Within RPBE at r2SCAN's lattice, the complex formed by antimony at a substitutional site and the carbon interstitial in diamond cubic Si (q = 0, point group Cs) is found to have a mean distance from C to 3 Si neighbours (for the defect's C, 64-site cell, one k-point) of 1.784 Å.